First-principles data

gas-phase reaction ZnMeF → ZnMe + F by ωB97M(2)//PBE0-D3(BJ) → bond strength as the dissociation enthalpy at T = 298 K 538.7 kJ/mol
gas-phase reaction Cr(CO)5(N2) → Cr(CO)5 + N2 by r²SCAN-D4//PBE0-D3(BJ) (remark: this method missed its lab check) → bond strength as the dissociation enthalpy at T = 298 K 100.2 kJ/mol
gas-phase reaction GeMe3(OtBu) → GeMe3 + OtBu by CCSD(T)//PBE0-D3(BJ) (remark: not checked against measurements) → bond strength as the dissociation enthalpy at T = 298 K 402.1 kJ/mol
gas-phase reaction Sb(tBu)3 → Sb(tBu)2 + tBu by CCSD(T)//PBE0-D3(BJ) → bond strength as the dissociation enthalpy at T = 298 K 205.1 kJ/mol
gas-phase reaction GeMe2(OMe)2 → GeMe(OMe)2 + Me by PBE0-D3(BJ) → bond strength as the dissociation enthalpy at T = 298 K 328.1 kJ/mol, molar reaction entropy Δ_rS_m at 298 K and 1 bar 170 J/(mol K)
gas-phase reaction Hf(NH2)3(NMe2) → Hf(NH2)3 + NMe2 by ωB97M-V//PBE0-D3(BJ) (remark: not checked against measurements; a structure keeps a stray imaginary mode) → bond strength as the dissociation enthalpy at T = 298 K 387.2 kJ/mol, ΔrG (298 K, 1 bar) 334 kJ/mol, ΔrG (500 K, 1 bar) 297 kJ/mol, ΔrG (700 K, 1 bar) 261 kJ/mol
gas-phase reaction GaMe3(PMe3) → GaMe3 + PMe3 by ωB97M-V//PBE0-D3(BJ) (remark: this method missed its lab check) → bond strength as the dissociation enthalpy at T = 298 K 68.3 kJ/mol, ΔrG (298 K, 1 bar) 22 kJ/mol, ΔrG (500 K, 1 bar) -11 kJ/mol, ΔrG (700 K, 1 bar) -42 kJ/mol
the gas-phase reaction CoCp(CO)(NH3) → CoCp(NH3) + CO by ωB97M-V//PBE0-D3(BJ) (remark: this method missed its lab check; a ground state's spin is unsure) → bond strength as the dissociation enthalpy at T = 298 K 97.6 kJ/mol, ΔrG (298 K, 1 bar) 56 kJ/mol, ΔrG (500 K, 1 bar) 26 kJ/mol, ΔrG (700 K, 1 bar) -2 kJ/mol
the gas-phase reaction SnCl3(acac) → SnCl2(acac) + Cl, acac: acetylacetonato by CCSD(T)//PBE0-D3(BJ) → bond strength as the dissociation enthalpy at T = 298 K 340.4 kJ/mol
gas-phase reaction Ru(acac)2(CO)2 → Ru(acac)(CO)2 + acac, acac: acetylacetonato by ωB97M-V//PBE0-D3(BJ) (remark: not checked against measurements) → bond strength as the dissociation enthalpy at T = 298 K 309.4 kJ/mol, ΔrG (298 K, 1 bar) 241 kJ/mol, ΔrG (500 K, 1 bar) 193 kJ/mol, ΔrG (700 K, 1 bar) 145 kJ/mol
gas-phase reaction WCl(NH2)5 → WCl(NH2)4 + NH2 by PBE0-D3(BJ) (remark: not checked against measurements) → bond strength as the dissociation enthalpy at T = 298 K 193.5 kJ/mol, molar reaction entropy Δ_rS_m at 298 K and 1 bar 185 J/(mol K)
the gas-phase reaction BMe2Et → BMeEt + Me by ωB97M-V//PBE0-D3(BJ) (remark: not checked against measurements) → bond strength as the dissociation enthalpy at T = 298 K 439.6 kJ/mol, ΔrG (298 K, 1 bar) 390 kJ/mol, ΔrG (500 K, 1 bar) 354 kJ/mol, ΔrG (700 K, 1 bar) 319 kJ/mol